r²SCAN+rVV10 predicts that Al2BiAs [I-42d] has a vibrational free energy (50 K) of 37 meV/atom, a vibrational free energy (100 K) of 33 meV/atom, a vibrational free energy (200 K) of 14 meV/atom, a vibrational free energy (298 K) of -15 meV/atom, a vibrational free energy (600 K) of -144 meV/atom and a vibrational free energy (1000 K) of -374 meV/atom.
r²SCAN with spin–orbit coupling predicts that As2TeSe2 [R-3m] (remark: The undoped crystal's own electrons and holes change the coefficient by 10 μV/K or more up to 10¹⁹ per cm³ at 600 K and up to 10²⁰ at 900 K, and the second set's often at heavier doping and lower temperature too. Those values, of which some even have their sign reversed, hang on the gap, and on giving electrons and holes the same relaxation time. r2SCAN usually makes a gap too narrow. HSE06 gives these bands a gap of 0.52 eV) has a undoped Seebeck coefficient (300 K) of -269 μV/K, a undoped Seebeck coefficient (600 K) of -151 μV/K and a undoped Seebeck coefficient (900 K) of -110 μV/K.